DFT results

LaIrSb (P-62m) by r²SCAN (remark: without LO-TO splitting) -> highest optical phonon frequency at Γ 172 1/cm
Se (Pm-3m), (111) surface, 6.4 Å film by r²SCAN+D3(BJ)-ATM -> surface energy σ 0.83 J m⁻²; vs measured: Se (P3121): mean surface energy 0.291 J/m² (sessile drop)
CrTiHfN3 (P3m1) by PBEsol (remark: not the ground state) -> isotropic aggregate V<sub>S</sub> 4.302 km s⁻¹, Debye temperature from elastic constants 666.6 K
ordered Mg<sub>2</sub>PdGa<sub>0.5</sub>Al<sub>0.5</sub> (P-6m2), Pt-for-Pd substitution (next to 3 Al and 8 Mg), substituted fraction x = 1/8 by r²SCAN+SOC -> substitution energy E<sub>sub</sub> -0.94 eV
Zr3TaSe8 (C2/m) by optB88-vdW -> DOS within ~0.4 eV of E<sub>F</sub> 0.326 states/eV per atom
Ca<sub>3</sub>Ga<sub>2</sub>Ge<sub>4</sub> (C2/m), Al-for-Ge substitution (next to 1 Ga and 2 Ge), substituted fraction x = 1/12 by optPBE-vdW -> DOS within ~0.4 eV of E<sub>F</sub> 0.242 states/eV per atom
CaMnAsH (100) (P4/nmm), thickness t = 5.7 Å by mBEEF (remark: doubtful: it includes the strain energy of another functional's geometry) -> surface energy σ 0.93 J m⁻²
Fe2Ga2S5 (P-3m1) by OFR2 (remark: not the ground state) -> DOS within ~0.2 eV of E<sub>F</sub> 0.560 states/eV per atom, near-E<sub>F</sub> spin polarization -63.10 %, maximum local spin moment 3.387 μ_B
Au<sub>3</sub>In<sub>2</sub>Bi<sub>2</sub> (110) (C2/m), thickness t = 4.1 Å by PBEsol -> avg. NN distance r<sub>NN</sub> 2.758 Å, z<sub>max</sub> − z<sub>min</sub> of the slab's atomic positions 4.050 Å, minimum nearest-neighbour distance 2.672 Å
SiO2 (I-42d), Fe substituting for Si, 12.5% Fe by PBEsol -> calculated largest spacing between adjacent energy levels near the Fermi level 2.215 eV, calculated gap between the highest occupied and lowest unoccupied levels 0.738 eV; vs measured: undoped SiO2 (quartz, P3121): band gap 9.0 eV (approximate)
ordered Sn<sub>0.5</sub>Si<sub>2.5</sub>Ge<sub>2</sub>C (P3m1), neutral Ge vacancy defect (site 3 of 4), supercell of 36 atoms by HSE06 -> DOS within ~0.4 eV of E<sub>F</sub> 0.165 states/eV per atom
Ba<sub>4</sub>Nb<sub>2</sub>O<sub>9</sub> (P6<sub>3</sub>/m), Sr-for-Ba substitution (site 3 of 3), substituted fraction x = 1/8 by HSE06 -> unit-cell edge length a 6.045 Å, c lattice constant 16.53 Å, mean distance between the dopant and its 6 nearest neighbours 2.540 Å, relative change in mean atomic volume -1.046 %
Nb2WRuO8 (Cmmm), (010) surface, 3.4 Å film by HSE06 (remark: doubtful) -> calculated min. direct gap 1.010 eV
4H-cadmium bromide, nanosheet, thickness of 2 layers by rVV10 -> effective mass of electrons 0.29 m0
Ag<sub>3</sub>Sb (P6<sub>3</sub>/mmc) by LDA -> DOS within ~0.4 eV of E<sub>F</sub> 0.288 states/eV per atom
Sc<sub>3</sub>ZrGa<sub>12</sub> (P4/mmm), neutral Ga vacancy defect (site 3 of 5), 32-atom cell, μ<sub>i</sub> = μ<sub>i</sub>(pure element) by LDA (remark: doubtful: it includes the strain energy of another functional's geometry) -> defect formation enthalpy ΔH<sub>f</sub> 0.96 eV
BeNaAgSnSe<sub>4</sub> (I-4) by PET-OMAD-S (machine-learned potential) -> atomic volume 24.7 Å3/atom
CoPd5As (P4/mmm), neutral Pd-on-As antisite, 28-atom cell by r²SCAN -> average outward movement of the atoms coordinating the defect site 0.100 Å, maximum atomic displacement in the host lattice 0.117 Å
HfV2B6 (P6/mmm), (10-10) surface, 13.7 Å film by PBEsol -> surface energy σ 3.70 J m⁻²
NbWS<sub>3</sub>Te (Pmm2) by HSE06 -> DOS within ~0.4 eV of E<sub>F</sub> 0.270 states/eV per atom
YScCSe (11-20) (P6<sub>3</sub>mc), thickness t = 7.2 Å by r²SCAN -> calculated VBM–CBM gap 1.31 eV
MgZrPtAg (F-43m) by HSE06 -> DOS within ~0.2 eV of E<sub>F</sub> 0.559 states/eV per atom, Fermi velocity averaged over the Fermi surface 5.168 10⁵ m/s
Sn4Ge4SSe7 (Pm), neutral Sn vacancy (site 1 of 3), 32-atom cell by LDA -> calculated largest spacing between adjacent energy levels near the Fermi level 0.588 eV, calculated gap between the highest occupied and lowest unoccupied levels 0.000 eV
Fe<sub>2</sub>Co<sub>3</sub>Pt<sub>2</sub>Ni (C2), B-for-Ni substitution, substituted fraction x = 1/4 by PBEsol -> unit-cell edge length a 5.180 Å, b lattice parameter 5.182 Å, c lattice constant 7.503 Å, mean distance between the dopant and its 12 nearest neighbours 2.537 Å, relative change in mean atomic volume -0.998 %
ordered Mg<sub>0.5</sub>Cd<sub>0.5</sub>S<sub>0.5</sub>Te<sub>0.5</sub> (Pmm2), neutral Cd vacancy defect, supercell of 32 atoms by HSE06 -> calculated largest spacing between adjacent energy levels near the Fermi level 1.578 eV, calculated gap between the highest occupied and lowest unoccupied levels 1.578 eV
NaSr3Sb2H (Immm), (010) surface, 12.2 Å film by HSE06 -> calculated min. direct gap 0.509 eV
ScAuSn (P63mc), (10-10) surface, 11.8 Å film by AM05 -> DOS within ~0.2 eV of E<sub>F</sub> 0.443 states/eV per atom
Zr<sub>4</sub>Mo<sub>4</sub>CN<sub>7</sub> (Pm) by r²SCAN -> unit-cell edge length a 5.234 Å, b lattice parameter 3.027 Å, c lattice constant 11.43 Å
Hf<sub>2</sub>TaC<sub>2</sub>N (P3m1), neutral antisite N on the C sublattice (next to 3 Hf and 3 Ta), 54-atom cell, μ<sub>i</sub> = μ<sub>i</sub>(pure element) by rMS-RPBEl (remark: doubtful: it includes the strain energy of another functional's geometry) -> defect formation enthalpy ΔH<sub>f</sub> -0.72 eV
ordered In<sub>0.5</sub>Al<sub>0.5</sub>As (Amm2), Sb-for-As substitution (next to 1 As), substituted fraction x = 1/18 by HSE06 -> DOS within ~0.4 eV of E<sub>F</sub> 0.283 states/eV per atom
L12 NbRu<sub>3</sub> (Pm-3m), Ta-for-Nb substitution, substituted fraction x = 1/8 by HSE06 -> DOS within ~0.4 eV of E<sub>F</sub> 0.844 states/eV per atom
MgTi<sub>2</sub>Nb (P4/mmm), Zr-for-Ti substitution, substituted fraction x = 1/16 by r²SCAN+SOC (remark: doubtful: it includes the strain energy of another functional's geometry) -> substitution energy E<sub>sub</sub> 0.06 eV